DFT results

[r2SCAN] Ag5Mg3F12 (P-62m): average second-order on-site IFC of Ag atoms = 60 N/m, average second-order on-site IFC of Mg atoms = 181 N/m, average second-order on-site IFC of F atoms = 83 N/m